DFT results

formula; system; functional; remark; size of its energy difference between the two domains [eV]
La-for-Hf substitution at the (110)-plane 180° ferroelectric domain wall in o-phase (Pca2_1) Hf0.5Zr0.5O2; with the tetragonal pattern reversed and the polar layers in register, cations ordered in planes that alternate along c, charge -1, defect at (0, 0, 0) of the non-polar parent's cell, one defect per 74 Å² of wall; LDA on r2SCAN+rVV10 geometries; "not checked against measurements; uncorrected for its images' field, which can attract the wall"; 0.001
Zr-for-Hf substitution at the (100)-plane 180° ferroelectric domain wall in o-phase (Pca2_1) Hf0.5Zr0.5O2; same tetragonal pattern in both domains, no polar-layer offset, cation species alternating by plane along [001], defect charge 0, site (0, 0, 0) of the nonpolar parent cell, wall area per defect 51 Å²; LDA on r2SCAN+rVV10 geometries; not checked against measurements; 0.002
La in place of Hf at the 180° domain wall on (010) in polar orthorhombic (Pca21) HfO2; with the tetragonal pattern kept and the polar layers in register, at -1% biaxial strain across the polar axis, charge -1, defect at (0, 0, 0) of the non-polar parent's cell, one defect per 53 Å² of wall; r2SCAN+rVV10; "not checked against measurements; uncorrected for its images' field, which can attract the wall"; 0.000